Computed values

compound	functional	remark	Q = E_f + E_m (E_f = 0 if no defect must form) [eV]
lattice diffusion of P in Rh	RPBE	the same calculation in r2SCAN missed its lab check	1.90